First-principles data

DFT (r2SCAN) gives HfTiN2S (space group I4mm) (-1% biaxial strain in the (001) plane) an energy difference ΔE with respect to the unstrained lattice of 2.595 meV atom⁻¹ and an average in-plane stress (σ_xx + σ_yy)/2 (tensile > 0) of -2.273 GPa.
DFT (r2SCAN) predicts that CdAlSbSe (space group R3m) (-3.6% biaxial strain in the (0001) plane, other dimensions held) has an energy difference ΔE with respect to the unstrained lattice of 32.48 meV atom⁻¹ and an average in-plane stress (σ_xx + σ_yy)/2 (tensile > 0) of -5.244 GPa.
GFN1-xTB (tight binding) predicts that Nb (space group Im-3m) (+2% biaxial strain in the (001) plane) has an energy difference ΔE with respect to the unstrained lattice of 6.634 meV atom⁻¹ and an average in-plane stress (σ_xx + σ_yy)/2 (tensile > 0) of 2.579 GPa.
SevenNet-0 (machine-learned potential) predicts that KNaNb2O6 (space group Pm) (-2.25% biaxial strain in the (001) plane) (remark: doubtful) has an energy difference ΔE with respect to the unstrained lattice of 5.833 meV atom⁻¹ and an average in-plane stress (σ_xx + σ_yy)/2 (tensile > 0) of -2.827 GPa.
SevenNet-0 (machine-learned potential) gives AcAgPH (space group P4/nmm) (sheared by +2.4% between the [100] and [001] axes) an energy difference ΔE with respect to the unstrained lattice of 1.459 meV atom⁻¹ and a σ_shear of 1.038 GPa.
HSE12s predicts that GeSi₁₀C (space group P3m1) ((0001) biaxial strain, ε = -1%) has an energy difference ΔE with respect to the unstrained lattice of 2.727 meV atom⁻¹ and an average in-plane stress (σ_xx + σ_yy)/2 (tensile > 0) of -2.401 GPa.
MACE-MPA-0 (machine-learned potential) predicts that AlIr₂Sr₂Si (space group P4mm) ((001) biaxial strain, ε = -3%) has an energy difference ΔE with respect to the unstrained lattice of 18.76 meV atom⁻¹ and an average in-plane stress (σ_xx + σ_yy)/2 (tensile > 0) of -4.054 GPa.
optPBE-vdW predicts that InSn (space group P4/mmm) (+2% uniaxial strain along [100]) (remark: doubtful: the k-mesh, or the interpolation on it, may be too coarse) has an energy difference ΔE with respect to the unstrained lattice of 1.998 meV atom⁻¹ and a uniaxial stress (tension positive) of 0.920 GPa.
SCAN gives B3N2As (space group I-4m2) (+2.25% uniaxial strain along [110]) an energy difference ΔE with respect to the unstrained lattice of 5.847 meV atom⁻¹ and a uniaxial stress (tension positive) of 10.55 GPa.
DFT (r2SCAN) gives CdAlAsSe (space group R3m) (-3% biaxial strain in the (0001) plane) an energy difference ΔE with respect to the unstrained lattice of 18.60 meV atom⁻¹ and an average in-plane stress (σ_xx + σ_yy)/2 (tensile > 0) of -3.948 GPa.
MACE-MPA-0 (machine-learned potential) predicts that ZrPd3Au2 (space group Cmmm) (+1% biaxial strain in the (001) plane) has an energy difference ΔE with respect to the unstrained lattice of 1.746 meV atom⁻¹ and an average in-plane stress (σ_xx + σ_yy)/2 (tensile > 0) of 1.610 GPa.
EAM (force field) gives D022 TaPd3 (space group I4/mmm) (+1.2% uniaxial strain along [100]) an energy difference ΔE with respect to the unstrained lattice of -0.782 meV atom⁻¹ and a uniaxial stress (tension positive) of -1.271 GPa.
DFT-PBEsol gives ordered K₀.₂₅Rb₀.₇₅ClF (space group Amm2) (sheared by +1.8% between the [001] and [100] axes) an energy difference ΔE with respect to the unstrained lattice of 0.097 meV atom⁻¹ and a σ_shear of 0.073 GPa.
revTPSS predicts that magnesium selenide (space group R3m) (+3% [1-100] uniaxial strain, lateral dimensions fixed) has an energy difference ΔE with respect to the unstrained lattice of 5.111 meV atom⁻¹ and a uniaxial stress (tension positive) of 2.042 GPa.
DFT (r2SCAN) gives ordered Ge₀.₃Si₀.₇ (space group Imm2) (uniaxial strain ε = +1% along [010]) an energy difference ΔE with respect to the unstrained lattice of 1.055 meV atom⁻¹ and a uniaxial stress (tension positive) of 1.613 GPa.
DFT (r2SCAN) gives MgAl2O4 (space group Cmcm) (+0.5% uniaxial strain along [001]) an energy difference ΔE with respect to the unstrained lattice of 0.247 meV atom⁻¹ and a uniaxial stress (tension positive) of 1.847 GPa.